tetragonal Ba2YCu3O6(1 0 2) surface (O-terminated, with CuO (out of CuO2) and Ba beneath and, on the other side, terminated by O (out of CuO2), with Y beneath) was studied in DFT-r2SCAN, where its mean surface energy equals 1.06 J/m² and its mean tensile surface stress averaged over directions equals 0.5 N/m.
Within DFT-r2SCAN, Ru6ZnSi5(0 1 1) surface [Immm, no. 71] (Zn-terminated, with Ru beneath and, on the other side, Ru-terminated, with Si and Ru beneath) is found to have a mean surface energy of 2.36 J/m² and a mean tensile surface stress averaged over directions of 3.0 N/m.
Within DFT-r2SCAN, MgRuSn4(1 1 0) surface [I4/mcm, no. 140] (Sn-terminated, with MgRu beneath and, on the other side, terminated by 2 Sn, with Sn beneath) is found to have a mean surface energy of 0.72 J/m² and a mean tensile surface stress averaged over directions of 2.0 N/m.
NdB4(2 2 1) surface [P4/mbm, no. 127] (terminated by 2 B, with Nd beneath and, on the other side, Nd-terminated, with 4 B beneath) was studied in DFT-r2SCAN, where its mean surface energy equals 1.97 J/m² and its mean tensile surface stress averaged over directions equals 0.8 N/m.